First-principles data

transition-state theory on r²SCAN+rVV10 (no better than guessing on published processes) run on uncovered Ru(0001) compared with a SiOCH surrogate, methylated amorphous SiO2 carrying 2.8 Si-bound CH3 and 1.4 OH per nm², initial uptake of bis(ethylcyclopentadienyl)ruthenium after the inhibitor butylphosphonic acid (100 Pa; a layer with a one-molecule gap in each cell wherever it stays, which leaves SiOCH with none), P_prec = 10 Pa (remark: this method missed its lab check on sticking probabilities; first steps on ideal surfaces, not a film's selectivity; one patch of a glass that a learned potential made; the limits are for a further step that takes 1 s or no time; the slab may have a lower form; this approach missed its lab check on selectivity; uptake on Ru(0001) is rough; uptake on SiOCH may be too high) finished: lower limit of log10 of the uptake-rate ratio Ru(0001)/SiOCH at 150 °C = -0.8, upper limit of log10(R_Ru(0001)/R_SiOCH) for uptake at 150 °C = 3.1